Computed values

* AuGa(101̄0) surface [P6₃/mmc], 10.0 Å film: HSE06 DOS within ~0.2 eV of EF 0.377 states/eV per atom
* LaNiCuGa(112̄0) surface [R3m], 4.2 Å film: HSE06 DOS within ~0.2 eV of EF 0.781 states/eV per atom
* V₃W₂Mo₃(100) surface [Immm], 4.6 Å film: AM05 DOS within ~0.2 eV of EF 1.255 states/eV per atom
* Sc₃Pt₂In(110) surface [P4/mmm], 9.3 Å film: HSE06 DOS within ~0.2 eV of EF 0.453 states/eV per atom